Fm-3m Pt(100) on I41/amd ZrSiO4(110) by r²SCAN+rVV10 (remark: this method failed a lab check: work of separation) => work of separation 1.04 J/m²
Fm-3m LaBi(100) on P-4m2 Ga2AsP(100) [zincblende (110)] by r²SCAN+rVV10 => shortest distance across 2.64 Å, interface dipole -0.824 eV
R-3m RbNdS2(10-11) on I4/m Ga2Te5(101) by r²SCAN+rVV10 with HSE06 band edges (remark: 4f levels left out) => valence offset (film less substrate) -0.788 eV, conduction offset (film less substrate) 0.792 eV
P42/mnm MnF2(100) on Pnma Ca3SiO(001) by r²SCAN+rVV10 => work of separation 1.33 J/m², shortest distance across 2.16 Å, interface dipole 2.43 eV